{"formula": "Ba₃GaPu₂O₉", "sg": "No. 143", "xc": "r2SCAN+U", "5p-projected electron count per Ba site in the occupied bands": 5.9, "occupied Ba 5p band centre relative to the VBM [eV]": -11.77, "4s-projected electron count per Ga site in the occupied bands": 0.6, "occupied Ga 4s band centre relative to the VBM [eV]": -6.04, "4p-projected electron count per Ga site in the occupied bands": 0.8, "occupied Ga 4p band centre relative to the VBM [eV]": -3.96}
{"formula": "Ti₂WAl", "sg": "No. 225", "xc": "r²SCAN", "3d-projected electron count per Ti site in the occupied bands": 2.9, "normalized first moment of the occupied Ti 3d projected density of states about EF [eV]": -1.59, "5d-projected electron count per W site in the occupied bands": 5.2, "normalized first moment of the occupied W 5d projected density of states about EF [eV]": -1.64, "3p-projected electron count per Al site in the occupied bands": 2.6, "normalized first moment of the occupied Al 3p projected density of states about EF [eV]": -2.55}
{"formula": "C₂₈H₃₄CdN₆O₁₀", "sg": "No. 2", "xc": "r2SCAN+rVV10", "2p-projected electron count per C site in the occupied bands": 2.7, "occupied C 2p band centre relative to the VBM [eV]": -4.68, "2p-projected electron count per O site in the occupied bands": 4.9, "occupied O 2p band centre relative to the VBM [eV]": -3.02}
{"formula": "Zr₄PdAs", "sg": "No. 124", "xc": "r²SCAN", "4p-projected electron count per As site in the occupied bands": 3.6, "normalized first moment of the occupied As 4p projected density of states about EF [eV]": -4.21}
{"formula": "BiCrS₂", "sg": "No. 166", "xc": "r²SCAN", "6s-projected electron count per Bi site in the occupied bands": 1.9, "normalized first moment of the occupied Bi 6s projected density of states about EF [eV]": -10.96, "6p-projected electron count per Bi site in the occupied bands": 2.7, "normalized first moment of the occupied Bi 6p projected density of states about EF [eV]": -3.14, "3d-projected electron count per Cr site in the occupied bands": 4.7, "normalized first moment of the occupied Cr 3d projected density of states about EF [eV]": -2.79}
{"formula": "C₈H₆BCl₂N", "sg": "No. 2", "xc": "r2SCAN+rVV10", "2p-projected electron count per C site in the occupied bands": 2.8, "occupied C 2p band centre relative to the VBM [eV]": -4.79, "1s-projected electron count per H site in the occupied bands": 0.7, "occupied H 1s band centre relative to the VBM [eV]": -6.01, "2p-projected electron count per B site in the occupied bands": 1.8, "occupied B 2p band centre relative to the VBM [eV]": -4.20}
{"formula": "BaYb₂CoO₅", "sg": "No. 62", "xc": "r2SCAN+U", "5p-projected electron count per Ba site in the occupied bands": 5.8, "occupied Ba 5p band centre relative to the VBM [eV]": -11.86, "5d-projected electron count per Yb site in the occupied bands": 1.2, "occupied Yb 5d band centre relative to the VBM [eV]": -3.60, "4f-projected electron count per Yb site in the occupied bands": 13.1, "occupied Yb 4f band centre relative to the VBM [eV]": -1.82}
{"formula": "CaCu₂Si₈O₂₀", "sg": "No. 114", "xc": "r²SCAN", "3d-projected electron count per Cu site in the occupied bands": 9.0, "occupied Cu 3d band centre relative to the VBM [eV]": -2.60, "3p-projected electron count per Si site in the occupied bands": 0.9, "occupied Si 3p band centre relative to the VBM [eV]": -4.90, "2p-projected electron count per O site in the occupied bands": 5.2, "occupied O 2p band centre relative to the VBM [eV]": -2.98}